First-principles data

Compound & Symmetry & Case & Method & Unit-cell edge length a [Å] & Unit cell dimension c [Å] & Volumetric mass density [g/cc] & Average nearest-neighbor distance ⟨d$_{NN}$⟩ [Å] & Shortest W–X distance (X in the first shell) [Å] & Longest W–X distance (X = first-shell neighbor) [Å] \\
\hline
WTaN$_2$ & P3m1, no. 156 & +3% isotropic strain within the (11$\bar{2}$0) plane & DFT-PBE & 3.104 & 6.387 & 12.70 & 2.017 & 2.002 & 2.150 \\